Ti2TaRu6Al3 (No. 164), neutral v_Al (site 1 of 2), 36 atoms per supercell, pure elements as reference
functional: GGA-PBEsol
formation energy: 5.3 eV

Ti2PdCu2 (P4/nmm), neutral Ti-on-Pd antisite, 40-atom cell, from the pure elements
functional: r²SCAN
formation energy: 2.1 eV

FeCoPtNi (I-4m2), neutral Ni-on-Co antisite, 32-atom cell, from the pure elements
functional: r²SCAN
formation energy: -0.1 eV

InGa4Al3N8 (P3m1), neutral In-on-Ga antisite (site 1 of 4), 48-atom cell, from the pure elements
functional: PET-MAD-S 1.6 (machine-learned potential)
formation energy: 1.5 eV

Si5C (No. 10), neutral v_Si (site 1 of 5), 24-site supercell, μ_Si at the Si-rich limit
functional: r²SCAN
formation energy: 1.5 eV

Si5Ge2Sn3 (No. 44), neutral v_Ge (next to 4 Si), 30 atoms per supercell, pure elements as reference
functional: OFR2
remark: doubtful: it includes the strain energy of another functional's geometry
formation energy: 3.5 eV

RuAsO4 (No. 109), neutral v_Ru, 24 atoms per supercell, pure elements as reference
functional: HSE
remark: doubtful: it includes the strain energy of another functional's geometry
formation energy: 4.2 eV

Co3Pt5 (Cmmm), neutral Pt vacancy (site 3 of 3), 32-atom cell, Co-rich
functional: OFR2
remark: doubtful: it includes the strain energy of another functional's geometry
formation energy: 1.9 eV

In3Ga5P6As2 (No. 160), neutral v_In (site 1 of 3), 48 atoms per supercell, pure elements as reference
functional: MS-PBEl
remark: doubtful: it includes the strain energy of another functional's geometry
formation energy: 3.3 eV

Sr2Mg2SiGe (No. 99), neutral v_Si, 24 atoms per supercell, pure elements as reference
functional: SevenNet-0 (machine-learned potential)
formation energy: 1.3 eV

In6GaAlN8 (No. 8), neutral v_N (site 4 of 8), 32 atoms per supercell, pure elements as reference
functional: MACE-MPA-0 (machine-learned potential)
formation energy: 1.9 eV

Sb3AsTe3 (No. 12), neutral Te_Sb (site 3 of 3), 42 atoms per supercell, pure elements as reference
functional: TM
remark: doubtful: it includes the strain energy of another functional's geometry
formation energy: 1.0 eV

Sr2NiAuN (No. 123), neutral v_N, 30 atoms per supercell, pure elements as reference
functional: r2SCAN+SOC
formation energy: 3.1 eV

Pt2Se3 (No. 12), neutral v_Pt (next to 6 Se), 30-site supercell, μ_Se at the Se-rich limit
functional: DFT-LDA
remark: doubtful: it includes the strain energy of another functional's geometry
formation energy: 2.2 eV

BaZrP2 (No. 166), neutral v_Ba, 28 atoms per supercell, pure elements as reference
functional: PET-OMAD-S (machine-learned potential)
formation energy: 3.7 eV

W4C3 (R-3m), neutral W interstitial, 28-atom cell, C-rich
functional: MS-B86bl
remark: doubtful: it includes the strain energy of another functional's geometry
formation energy: 10.1 eV

Nb4Ir3Rh (Pmmm), neutral Ir vacancy (next to 2 Ir, 8 Nb and 2 Rh), 32-atom cell, from the pure elements
functional: PET-OMAD-S (machine-learned potential)
formation energy: 3.2 eV

Hf2TaSe3Te3 (No. 156), neutral v_Se (site 2 of 3), 36 atoms per supercell, pure elements as reference
functional: HSE06+D3(BJ)
remark: doubtful: it includes the strain energy of another functional's geometry
formation energy: 4.7 eV

K2Sb2SeTe3 (No. 1), neutral H_i, 32 atoms per supercell, pure elements as reference
functional: GGA-PBEsol
formation energy: 0.8 eV

Y6Sb2As3Te (P-1), neutral Sb-on-As antisite (site 1 of 2), 36-atom cell, from the pure elements
functional: BEEF-vdW
remark: doubtful: it includes the strain energy of another functional's geometry
formation energy: 1.1 eV

Ga7As5Sb2 (No. 1), neutral As_Sb (site 2 of 2), 28 atoms per supercell, pure elements as reference
functional: SevenNet-0 (machine-learned potential)
formation energy: -0.5 eV

InAl7As8 (No. 25), neutral As_Al (site 3 of 5), 32 atoms per supercell, pure elements as reference
functional: r²SCAN
formation energy: 2.6 eV

Y3AsS2 (No. 71), neutral B_i, 30 atoms per supercell, pure elements as reference
functional: HSE
remark: doubtful: it includes the strain energy of another functional's geometry
formation energy: 2.9 eV

Hf4Zr3N8 (No. 12), neutral v_Zr (site 1 of 2), 30 atoms per supercell, pure elements as reference
functional: GGA-PBEsol
formation energy: 4.8 eV

Cd3HgTe4 (Pmm2), neutral Te vacancy (next to 3 Cd and 1 Hg), 32-atom cell, from the pure elements
functional: r²SCAN
formation energy: 1.9 eV

ZrTiMoIr (F-43m), neutral Ti-on-Ir antisite, 32-atom cell, from the pure elements
functional: HSE
remark: doubtful: it includes the strain energy of another functional's geometry
formation energy: 2.1 eV

CaAu7 (No. 225), neutral Ca_Au (next to 10 Au and 2 Ca), 32-site supercell, μ_Ca at the Ca-rich limit
functional: MS1
remark: doubtful: it includes the strain energy of another functional's geometry
formation energy: -1.4 eV

Ti2Co3Al (No. 123), neutral Al_Ti, 24 atoms per supercell, pure elements as reference
functional: r²SCAN
formation energy: -0.4 eV

Y2ScAlN4 (No. 82), neutral Sc_Al, 40 atoms per supercell, pure elements as reference
functional: OFR2
remark: doubtful: it includes the strain energy of another functional's geometry
formation energy: -1.1 eV

MgRh2Al (No. 225), neutral C_i, 32 atoms per supercell, pure elements as reference
functional: MS-PBEl
remark: doubtful: it includes the strain energy of another functional's geometry
formation energy: 3.3 eV

Sr3Ni4Sb4 (No. 121), neutral v_Ni, 33 atoms per supercell, pure elements as reference
functional: r²SCAN
formation energy: 0.3 eV

SrMg4Pd2 (P42/mnm), neutral Pd vacancy, 28-atom cell, from the pure elements
functional: HSE
remark: doubtful: it includes the strain energy of another functional's geometry
formation energy: 2.1 eV